Computed values

LiCdSb (F-43m) was studied in r²SCAN+rVV10, harmonic, where its square root of the one-axis MSD of antimony atoms at 298 K from vdW-corrected r²SCAN equals 0.1084 Å.